LaTi2GaC (P4/mmm, no. 123) was studied in r2SCAN+SOC, where its maximum local spin moment equals 0.638 Bohr magnetons and its largest absolute orbital contribution to an atom's magnetic moment equals 0.015 Bohr magnetons.

Within PBE0, La2Zr2O7 (Fd-3m) is found to have a calculated energy gap of 6.40 eV.